First-principles data

When neutral V_In (6-fold site) in trigonal In3Au3PdSn2 (P3m1, trigonal) (36-atom simulation cell) is calculated with PBEsol, the density of states within about 0.4 eV of the Fermi level is 0.377 states/eV per atom.

When Sb_Pb (site 1 of 2) in orthorhombic Pb3SnSe4 (Pmn2_1, orthorhombic) (1/12 substitution) is calculated with r²SCAN (remark: doubtful), the substitution energy is 1.46 eV.

When a (11-20)-oriented rhombohedral CaLaAsSe surface (R3m, rhombohedral) (12.8-Å-thick slab) is calculated with HSE06, the mean distance to the nearest neighbour is 2.919 Å, the distance between the film's outermost nuclei is 10.93 Å and the shortest distance between two atoms is 2.864 Å.

When Pd substituting for Al in B20 PtAl (P213) (1 in 16) is calculated with r²SCAN, the density of states within about 0.4 eV of the Fermi level is 0.313 states/eV per atom.

When a (100)-oriented monoclinic Ba2Sr3Ca4 surface (C2/m, monoclinic) (8.3-Å-thick slab) is calculated with PBEsol, the surface energy is 0.50 J/m².

We ran r²SCAN on Pt substituting for Ru in LaYRu4 (F-43m) (1 in 16) and found that its density of states within about 0.4 eV of the Fermi level is 1.146 states/eV per atom.

When orthorhombic CsAu2P (Cmcm, orthorhombic) is calculated with HSE06, the computed band gap is 1.66 eV.

We ran r2SCAN+D3(BJ) on a 2D sheet of rhombohedral Hf2TiTe6 (R-3, rhombohedral) (1L) and found that its mean distance to the nearest neighbour is 2.819 Å, its height between the outermost atoms is 3.461 Å and its lattice constant a is 6.788 Å.

We ran vdW-DF-C09 on a (001)-oriented monoclinic MnCO3 surface (P2/c, monoclinic) (11.6-Å-thick slab) (remark: not the ground state) and found that its electron affinity is 3.42 eV.

We ran HSE06 on Ca4GaSb (P4/mmm) and found that its density of states within about 0.4 eV of the Fermi level is 0.271 states/eV per atom.

We ran vdW-DF on the (010) surface of Ga2AlNAs2 (Cm) (7.5 Å film) and found that its ionization energy is 5.23 eV.

When a neutral C interstitial in Sc4Ru3Co (I4/mmm) (32-atom cell) is calculated with HSE06 (remark: doubtful), the density of states within about 0.4 eV of the Fermi level is 0.437 states/eV per atom.

We ran PBEsol on a (100)-oriented tetragonal LaNb2Al4 surface (I4/mmm, tetragonal) (10.5-Å-thick slab) and found that its density of states within about 0.2 eV of the Fermi level is 0.716 states/eV per atom.

We ran PBEsol on neutral V_Ir in cubic LiTaIrAl (F-43m, cubic) (32-atom simulation cell) (remark: doubtful: the moment doesn't fit the electron count, so bands are partly filled on this k-mesh) and found that its net spin moment of the cell is 0.761 μB and its largest spin moment on one atom is 0.078 μB.

When orthorhombic La2YIrO7 (Ama2, orthorhombic) is calculated with HISS (remark: doubtful: it includes the strain energy of another functional's geometry), the energy of mixing from La3IrO7 and Y3IrO7 in the Cmcm structure is -5.690 meV/atom.

When Ti3Pd (Pm-3n) is calculated with r²SCAN, the lattice constant a is 5.041 Å. When it is measured, a = 5.055 Å (A15).

When a (11-20)-oriented rhombohedral CoNiAl6 surface (R3m, rhombohedral) (5.5-Å-thick slab) is calculated with r²SCAN, the surface energy is 1.23 J/m².

When a (110)-oriented tetragonal Mg3Y2Sc surface (P4/mmm, tetragonal) (7.8-Å-thick slab) is calculated with PET-OMAD-S (machine-learned potential), the surface energy is 0.94 J/m².

We ran SCAN+rVV10 on a (001)-oriented tetragonal Sc2MoO6 surface (P4_2/mnm, tetragonal) (4.6-Å-thick slab) and found that its computed band gap is 2.29 eV.

When Al_Si in tetragonal CaZn2Si2 (I4/mmm, tetragonal) (1/10 substitution) is calculated with BEEF-vdW, the density of states within about 0.4 eV of the Fermi level is 0.205 states/eV per atom.

We ran HSE06 on orthorhombic CdGeAsP (I2_12_12_1, orthorhombic) (remark: doubtful: it includes the strain energy of another functional's geometry) and found that its energy of mixing from CdGeP2 and CdGeAs2 in the I-42d structure is 6.090 meV/atom.

We ran r²SCAN on the (010) surface of CsHgFCl2 (P21/m) (6.7 Å film) (remark: doubtful: the cells may differ in a second way, such as a distortion that only some of them made, so their differences needn't come from the stated change) and found that its electron affinity is 3.17 eV.

We ran rVV10 on a neutral W vacancy (site 2 of 2) in NbW2SnS8 (P3m1) (36-atom cell) and found that its density of states within about 0.4 eV of the Fermi level is 0.293 states/eV per atom.

When orthorhombic MgZnVO4 (Imma, orthorhombic) is calculated with BEEF-vdW (remark: doubtful: it includes the strain energy of another functional's geometry), the energy of mixing from Mg2VO4 and Zn2VO4 in the Fd-3m structure is 0.473 meV/atom.

When a (110)-oriented orthorhombic HfSnS3Se surface (Imm2, orthorhombic) (15.6-Å-thick slab) is calculated with HSE12s, the electron affinity is 5.26 eV.

We ran HSE06 on a (11-20)-oriented trigonal RbLi2AcBi2 surface (P-3m1, trigonal) (9.8-Å-thick slab) and found that its computed smallest direct gap is 1.055 eV.

We ran r²SCAN on rhombohedral BaPdAg2Ga4 (R-3m, rhombohedral) and found that its lattice constant a is 4.405 Å, its lattice constant c is 29.57 Å, its density is 7.402 g/cm³, its mean distance to the nearest neighbour is 2.761 Å and its shortest distance between two atoms is 2.645 Å.

We ran r²SCAN on Br substituting for Te in La6RhTe2 (P-62m) (25% Br) and found that its density of states within about 0.4 eV of the Fermi level is 0.963 states/eV per atom.

We ran SOGGA on the (11-20) surface of IrCo2Pt (R-3m) (5.3 Å film) and found that its density of states within about 0.2 eV of the Fermi level is 1.508 states/eV per atom, its spin polarisation near the Fermi level is -31.41 % and its largest spin moment on one atom is 1.997 μB.

We ran HSE06 on Ge substituting for Sn in Ag2HgSnSTe3 (Cm) (1 in 4) and found that its computed widest gap near the Fermi level is 0.455 eV and its computed gap between filled and empty levels is 0.455 eV.

When a (100)-oriented tetragonal Zr2AgAl2 surface (P4/mbm, tetragonal) (13.2-Å-thick slab) is calculated with r2SCAN+SOC (remark: doubtful: the k-mesh, or the interpolation on it, may be too coarse), the work function is 3.80 eV.

We ran HSE06 on a (11-20)-oriented trigonal Pd2TeSe6 surface (P-31m, trigonal) (10.1-Å-thick slab) and found that its computed smallest direct gap is 1.057 eV.